First-principles data

HfO2 [Pca21], N on O's site next to Sc on Hf's site, charge +3, spin 1/2, on the O site with 3 Hf at a mean 2.10 Å, about C1 symmetry, nucleus: O with 1 N at 1.35 Å, 1 Sc at 2.27 Å and 2 Hf at 2.30 to 2.43 Å, 1.35 Å from the atom with the most spin / PBEsol on HSE06 geometries (remark: the electron may be partly the host's own) / isotropic ¹⁷O hyperfine coupling a: -10.4 MHz / axial ¹⁷O hyperfine coupling b (A∥ = a + 2b): -25.8 MHz / quadrupole coupling eQVzz/h of ¹⁷O: -11.6 MHz / net spin on the atom (in its Voronoi cell): 0.150 electrons
alpha-aluminum(III) oxide, Pd_Al defect, charge 0, spin 1/2, about C1 symmetry, nucleus: O with 4 Al at 1.83 to 2.01 Å, 4.24 Å from the atom with the most spin / r²SCAN on HSE06 geometries (remark: in a test radical the isotropic part was over 25% off the all-electron value) / isotropic ¹⁷O hyperfine coupling a: -5.60 MHz / axial ¹⁷O hyperfine coupling b (A∥ = a + 2b): -1.44 MHz
monoclinic ZrO2 [P21/c], Sc on Zr's site, charge +1, spin 1, about C1 symmetry, nucleus: O with 3 Zr at 2.05 to 2.22 Å, 4.08 Å from the atom with the most spin / DD-PBE0 on HSE06 geometries (remark: a lower, rearranged state exists) / isotropic ¹⁷O hyperfine coupling a: -8.76 MHz / axial ¹⁷O hyperfine coupling b (A∥ = a + 2b): -8.73 MHz / quadrupole coupling eQVzz/h of ¹⁷O: -2.10 MHz / net spin on the atom (in its Voronoi cell): 0.103 electrons